At the PBE level, the gadolinium oxide Gd₃O₄ (C2/m) shows a density of 7.93 g/cm³, a signed distance to the hull of all other phases (positive above) of 54 meV per atom and a cohesive energy of 6.61 eV atom⁻¹.